Computed values

Compound	Space group	Case	Method	Result
zinc(II) oxide (ZnO)	P3m1	(0001) plane strained biaxially by +2.4%	PET-OMat-S (machine-learned potential)	frequency of the lowest Γ-point optical mode (negative values denote imaginary frequencies) 60.22 cm-1
Pb2SnO4	P1	(001) plane strained biaxially by +1.5%	r²SCAN+rVV10	frequency of the lowest Γ-point optical mode (negative values denote imaginary frequencies) 51.75 cm-1
MgY2Cu	P4/mmm	-	HSE	frequency of the lowest Γ-point optical mode (negative values denote imaginary frequencies) 96.64 cm-1
MoCr3Nb2	R-3m	(0001) plane strained biaxially by +0.5%	GGA-PBEsol	frequency of the lowest Γ-point optical mode (negative values denote imaginary frequencies) 158.5 cm-1
Li2Hf	P6/mmm	-	PET-MAD-S 1.6 (machine-learned potential)	frequency of the lowest Γ-point optical mode (negative values denote imaginary frequencies) 160.0 cm-1
InCuSr	C2/m	-	PET-OMat-S (machine-learned potential)	frequency of the lowest Γ-point optical mode (negative values denote imaginary frequencies) 79.95 cm-1
In3Co2	P-3m1	-	PET-OMat-S (machine-learned potential)	frequency of the lowest Γ-point optical mode (negative values denote imaginary frequencies) 107.0 cm-1
CuRuY	Imma	-	r²SCAN	frequency of the lowest Γ-point optical mode (negative values denote imaginary frequencies) 117.5 cm-1
Y3Ni2Au	P4/mmm	-	MACE-MPA-0 (machine-learned potential)	frequency of the lowest Γ-point optical mode (negative values denote imaginary frequencies) 44.97 cm-1
SrHN	I4mm	-	optB88-vdW	frequency of the lowest Γ-point optical mode (negative values denote imaginary frequencies) 218.6 cm-1
ZnHgCdBeS4	Pm	-	GGA-PBEsol	frequency of the lowest Γ-point optical mode (negative values denote imaginary frequencies) 35.17 cm-1
bcc sulphur hexafluoride	-	pressurized to 2 GPa	rVV10	frequency of the lowest Γ-point optical mode (negative values denote imaginary frequencies) -67.60 cm-1
CsFrAt2	P4/mmm	(001) plane strained biaxially by -1.6%	r²SCAN	frequency of the lowest Γ-point optical mode (negative values denote imaginary frequencies) 31.43 cm-1; mean high-frequency relative permittivity 3.505; zero-frequency electronic refractive index (directional average) 1.872; Δn (n_e − n_o) 0.001
Mo4HfSc	F-43m	-	GGA-PBEsol	frequency of the lowest Γ-point optical mode (negative values denote imaginary frequencies) 138.4 cm-1; EPC constant λ 0.380; mean free path l_e of conduction electrons at 300 K 6.648 nm
L12 GaFe3	-	(001) plane strained biaxially by +2%	HSE	frequency of the lowest Γ-point optical mode (negative values denote imaginary frequencies) 189.5 cm-1
SrBaSb	P4/nmm	-	r²SCAN	frequency of the lowest Γ-point optical mode (negative values denote imaginary frequencies) -31.92 cm-1
AlGa2BSb4	P3m1	(0001) plane strained biaxially by -1%	MACE-MPA-0 (machine-learned potential)	frequency of the lowest Γ-point optical mode (negative values denote imaginary frequencies) 38.53 cm-1
Al5GaPAs5	P3m1	(0001) plane strained biaxially by +2.4%	GGA-PBEsol	frequency of the lowest Γ-point optical mode (negative values denote imaginary frequencies) 42.15 cm-1
AlGa2In2N5	R3m	-	GGA-PBEsol	frequency of the lowest Γ-point optical mode (negative values denote imaginary frequencies) 57.75 cm-1
HfLu2N3	P-3m1	at the lattice parameters of Y2HfN3	HSE	frequency of the lowest Γ-point optical mode (negative values denote imaginary frequencies) 89.80 cm-1
Mn3CaO6	R3	-	r²SCAN	frequency of the lowest Γ-point optical mode (negative values denote imaginary frequencies) 184.8 cm-1
TlNbO4	Pnc2	on the lattice of InNbO4	r²SCAN	frequency of the lowest Γ-point optical mode (negative values denote imaginary frequencies) 84.59 cm-1; mean high-frequency relative permittivity 5.628; zero-frequency electronic refractive index (directional average) 2.372
K2PbSnBi2	P3m1	-	PBEsol+D3(BJ)	frequency of the lowest Γ-point optical mode (negative values denote imaginary frequencies) 30.71 cm-1
BaPdInGa	R3m	-	WC	frequency of the lowest Γ-point optical mode (negative values denote imaginary frequencies) 76.31 cm-1